Computed values

an O vacancy with added 2 F near the interface of amorphous Al2O3 on amorphous InGaZnO4, 0.7 Å into the amorphous InGaZnO4 from interface 2 | r²SCAN (remark: one site in one model; the same calculation in HSE06 missed its lab check) | defect level (+2/0) above E_V of a-InGaZnO4: 0.41 eV
near-interfacial V_O defect with one H atom added, a-SiO2 on a-InGaZnO4, 1.6 Å into the a-SiO2 from interface 1 | HSE06 (remark: one site in one model; one charge is only metastable; the passivant doesn't stay bonded at the defect; an unsure charge correction; this method missed its lab check) | defect level (+3/+1) above E_V of a-InGaZnO4: 2.73 eV